DFT results

We ran DFT (r2SCAN) on rhombohedral ScZn<sub>3</sub>InO<sub>6</sub> (space group R3m) (at 4 GPa) and found that its calculated minimum direct energy gap is 1.908 eV.
When tetragonal Na<sub>2</sub>MgI<sub>4</sub> (space group I4/mmm) is calculated with TASK, the calculated minimum direct energy gap is 4.673 eV.
We ran HISS on rhombohedral SnSb<sub>2</sub>Te<sub>4</sub> (space group R-3m) (+2.4% biaxial strain in the (0001) plane, other dimensions held) and found that its calculated minimum direct energy gap is 0.703 eV.
We ran PBE0 on tetragonal In<sub>4</sub>NPAs<sub>2</sub> (space group I-4) and found that its calculated minimum direct energy gap is 0.743 eV.
When barium nickel trioxide (BaNiO3) (space group P63mc, #186) (-1% (0001) biaxial strain) is calculated with hybrid DFT (HSE06), the calculated minimum direct energy gap is 3.146 eV.
When CsIrS2 (space group P-3m1, trigonal) is calculated with DFT (r2SCAN), the calculated minimum direct energy gap is 1.725 eV.
When monoclinic AgAl<sub>2</sub>O<sub>3</sub>Br (space group Cm) (on the lattice of AgAl2O3I) is calculated with r2SCAN+D3(BJ), the calculated minimum direct energy gap is 1.480 eV.
We ran HLE17 on h-MgO (space group P63/mmc) (at 4 GPa) and found that its calculated minimum direct energy gap is 4.904 eV. In experiments on MgO (rocksalt, Fm-3m) at ambient pressure, the band gap is 7.77 eV (300 K).
When Cu2CdSiSSe3 (space group Cm) (+1.6% uniaxial strain along [100], other dimensions held) is calculated with PBE0, the calculated minimum direct energy gap is 2.300 eV, the strain energy per atom is 1.850 meV per atom and the applied uniaxial stress (σ > 0 for tension) is 1.698 GPa.
We ran hybrid DFT (HSE06) on tetragonal Ga<sub>4</sub>BAs<sub>5</sub> (space group I-4m2) (-2% uniaxial strain along [100]) and found that its calculated minimum direct energy gap is 1.073 eV, its strain energy per atom is 3.763 meV per atom and its applied uniaxial stress (σ > 0 for tension) is -2.922 GPa.
When rhombohedral Mg<sub>2</sub>SnGeS<sub>6</sub> (space group R3) is calculated with hybrid DFT (HSE06), the calculated minimum direct energy gap is 2.268 eV and the hole conductivity effective mass (directional harmonic mean) is 0.708 m₀.
We ran HSE06+D3(BJ) on trigonal HgO (space group P3<sub>2</sub>21) (+4.5% biaxial strain in the (11-20) plane) and found that its calculated minimum direct energy gap is 3.022 eV, its strain energy per atom is 12.45 meV per atom and its ⟨σ<sub>∥</sub>⟩ (tension positive) is 2.549 GPa.